{"compound": "a shorted capacitor of wurtzite Al0.67Sc0.33N (0001) between Pt(111) electrodes", "system": "8 cation planes thick, ordered alloy with zigzag chains of the rarer cation, fcc Pt strained to fit the film, abrupt single-domain model, polarized from bottom to top, with one added N atom in the layer of cation plane 7 from the bottom, one per 55 Å², neutral cell", "method": "RPBE on r²SCAN+rVV10 geometries", "remark": "not checked against measurements", "nitrogen insertion energy referenced to N2 at 0 K, uncorrected [eV]": 3.34}